DFT results

[DFT (r2SCAN)] TiAl2SrO6 (#148), lattice fixed to that of BaAl2TiO6: theoretical smallest direct gap = 3.771 eV
[hybrid DFT (HSE06)] TaBa2CsO5 (#71): theoretical smallest direct gap = 4.762 eV
[hybrid DFT (HSE06)] Sn2Ge2SSe3 (#160), under uniaxial strain of +0.75% in the [11-20] direction: theoretical smallest direct gap = 0.464 eV, energy relative to the unstrained cell = 0.235 meV/atom, uniaxial stress, positive in tension = 0.406 GPa
[HLE17] CdBeGeS3O (#1), under biaxial strain of -2% in the (010) plane: theoretical smallest direct gap = 2.660 eV
[DD-RSH-CAM] V2MgO6 (#12): theoretical smallest direct gap = 6.017 eV
[hybrid DFT (HSE06)] YSi2NbO8 (#82): theoretical smallest direct gap = 4.268 eV
[hybrid DFT (HSE06)] Cd5S4Te (#160): theoretical smallest direct gap = 0.650 eV, hole mass (harmonic mean over directions) = 0.328 m_e [measured: CdS0.8Te0.2 (alloy, wurtzite, P63mc): optical gap = 2.0 eV (film, direct allowed transition, optical transmission)]
[MS1] In2RaBr6 (#146): theoretical smallest direct gap = 2.883 eV